Computed values

hexagonal lanthanum(III) oxide, Al_La–Al_La, charge +1, spin 1/2, about C1 symmetry, nucleus: O with 5 La at 2.74 to 2.81 Å and 6 O at 2.96 to 3.14 Å, with the most spin by HSE06 hybrid DFT → p-orbital spin population in the atom's PAW sphere 0.697 electrons
reaction MoCp2Cl2* → MoCpCl2* + (Cp)* on Mo(110) precovered with 9.1 CO per nm², lateral cell area: 1.75 nm² by harmonic transition-state theory on optB88-vdW//rev-vdW-DF2 (remark: the same calculation in rev-vdW-DF2 missed its lab check on clean surfaces' barriers; the barrier may be far too high, as the path may not begin at the reactant's lowest pose; any barrier to entering the layer is left out; no saddle, and the path may rise further; may be too fast, as any rise to the separated fragments isn't counted) → log10 of the probability of reaction per impinging gas molecule at 300 °C, provided the layer does not block it 0.0
Zn-segregated Cu(111)/wz-AlN(0001̄) coincidence interface, N-terminated, solute coverage 1 atom per 0.72 nm², 13:9 coincidence cell, 13.9° rotation, AlN strained -2.2% and -2.2% by DFT (PBEsol) (remark: not checked against measurements; an idealized interface, with no sites tried inside the AlN; the cell's two interfaces act on each other across the thin layer) → E_seg at the most favorable segregation site, relative to a substitutional site in bulk Cu (negative if bound) -0.52 eV
reaction Co(acac)3(g) + 3/2 SiH3Cl(g) → CoSi(s) + 21/8 CH3CHCHC(CH3)O(g) + 1/2 SiHCl3(g) + 3/2 CO2(g) + 3/8 CO(g) + 2 H2(g), acac: acetylacetonate by ωB97M(2) with measured sublimation enthalpies and rev-vdW-DF2's formation energy of the solid (remark: the same calculation in ωB97M-V missed its lab check) → ΔH(298 K) of reaction 0.63 eV
gas-phase reaction Ta(SiCl3)Cl4 → TaCl4 + SiCl3 by a collision-limit estimate on r²SCAN-D4//PBE0-D3(BJ) (remark: not checked against measurements) → log10(k∞,max/s⁻¹) at 200 °C 0.2
amorphous In-Ga oxide (In:Ga = 2:1), O atom (bonded to 2 In and 2 Ga; 3.51 Å from the defect) at an O vacancy (charge 0; the missing O was bonded to 4 In; nearest metals In at 1.8 Å, In at 1.9 Å, In at 2.4 Å, In at 2.5 Å and Ga at 3.5 Å) by LAK on r²SCAN geometries (remark: such values missed their lab check; a learned potential made the glass; the sign means little, as η is near 1) → C_Q(¹⁷O) -2.85 MHz
amorphous In-Zn-O with In:Zn = 2:1, O atom (bonded to 4 In; 2.77 Å from the defect) at an O vacancy holding one H (charge -1; as H on metal; the missing O was bonded to 3 In and 1 Zn; nearest metals In at 1.9 Å, In at 2.1 Å, In at 2.6 Å, Zn at 2.7 Å and In at 2.9 Å) by r2SCAN meta-GGA (remark: not checked against measurements; a learned potential made the glass; it may ionize in a larger cell; metals trap two of the electrons, and in HSE06 such forms are almost never as stable as charge +1; without the cell's charged background, about 0.2 eV higher per unit of positive charge; with the core hole its sign may differ) → initial-state ΔBE(O 1s) vs. the O mean in the defect-free film -0.05 eV, change in the atom's initial-state O 1s binding energy on introducing the defect -0.19 eV
β-silicon nitride, C_Si–Hf_Si, μ_tot(q = -1) = 1 μB, μ_tot(q = -2) = 0 μB by HSE06 hybrid DFT (remark: it has rearranged away from the named sites) → transition level ε(-1/-2) measured from the VBM 3.88 eV, transition level ε(-1/-2) measured down from the CBM 1.88 eV
amorphous In-Zn-O with In:Zn = 1:1, In atom (bonded to 6 O at 2.13 to 2.32 Å), pristine structure from quench run 6 by r2SCAN meta-GGA (remark: such values missed their lab check, which had only other elements; a learned potential made the glass) → ¹¹⁵In NQCC (C_Q) 213 MHz, EFG asymmetry parameter η 0.42
α-cristobalite SiO2(101) with 4.9 single silanols per nm², band of the O-H stretch of weakly hydrogen-bonded OH bonded to Si (the lower in wavenumber of 2 such; one mode per cell) at the reacting site before the step Al-O-H* + HfCl4 → Al-O-HfCl3* + HCl (earlier: AlMe3 monomer binds at O-H and loses Me as CH4, then H2O replaces the grafted group's Me with OH, releasing CH4 (twice)), 1.6 nm² cell by rev-vdW-DF2 → mean bond length ⟨r⟩ of the stretching bonds 0.980 angstrom
Ti2AlN (space group P63/mmc), Zn migration by the vacancy mechanism, on Al's site, paired with a vacancy of Al by PBEsol on r²SCAN geometries (remark: not checked against measurements; activation energies built on it missed their lab check) → migration energy in the (001) plane 0.74 eV, peak energy of the highest impurity–vacancy exchange step, measured from the most strongly bound impurity–vacancy pair 0.67 eV
hydroxylated bixbyite Y2O3(111), with 3.1 bridging OH per nm², reacted MoO2Cl2 (split into ClMoO2 (on O and Y) and Cl (on Y)), coverage 0.52 per nm² by r²SCAN on r²SCAN+rVV10 geometries (remark: other products may be lower) → ΔE_vac (adsorbate-covered minus adsorbate-free surface) 1.01 eV
the reaction SiH3Cl* → SiH3* + Cl* on Si-terminated TaSi2(10-12) precovered with 3.9 N(CH3)2 per nm², 1.53 nm² cell by harmonic transition-state theory on optB88-vdW//rev-vdW-DF2 (remark: the same calculation in rev-vdW-DF2 missed its lab check on clean surfaces' barriers; a pose with a barely broken bond is lower; an adsorbed state may be short-lived; the layer rearranges into a higher form than its reference, and a lower one may exist) → decadic logarithm of the forward rate coefficient in s⁻¹ at 200 °C -0.8, decadic logarithm of the forward rate coefficient in s⁻¹ at 300 °C 1.2, decadic logarithm of the forward rate coefficient in s⁻¹ at 400 °C 2.6
monoclinic ZrO2 (space group P21/c), Ag on Zr's site, charge -2, spin 1/2, about C1 symmetry, nucleus: Zr with 7 O at 1.97 to 2.28 Å, 3.84 Å from the atom with the most spin by DD-PBE0 on HSE06 geometries (remark: not checked against measurements; the sign means little, as η is near 1) → quadrupole interaction constant eQV_zz/h for zirconium-91 31.0 MHz
OH-terminated α-Al₂O₃(0001) with 15.3 bridging OH nm⁻², band of the umbrella of CH3 bonded to C (one mode per cell) at the reacting site after the step O-SiMe3* + ZnEt2 → O-ZnEt* + SiMe3Et (earlier: SiMe3(NMe2) binds at O-H and loses NMe2 as HNMe2), A_cell = 1.4 nm² by rev-vdW-DF2 (remark: such values missed their lab check in r2SCAN+rVV10; the product may have lower forms) → wave number (harmonic) 1346 cm^-1
HZO (space group Pc, monoclinic), Cr_Hf, polar orthorhombic phase, Hf and Zr in alternate (001) planes, charge -2, spin 2, about C1 symmetry, nucleus: O with 1 Hf at 2.04 Å and 2 Zr at 2.04 to 2.14 Å, 2.66 Å from the atom with the most spin by HSE06 hybrid DFT → isotropic hyperfine parameter a for ¹⁷O -5.46 MHz, anisotropic ¹⁷O hyperfine coupling constant b (A∥ = a + 2b) -0.81 MHz, ¹⁷O quadrupolar coupling constant C_Q 0.83 MHz, EFG asymmetry parameter η 0.79, Voronoi spin population of the atom 0.026 electrons, s contribution to the site's PAW-sphere spin magnetisation 0.002 electrons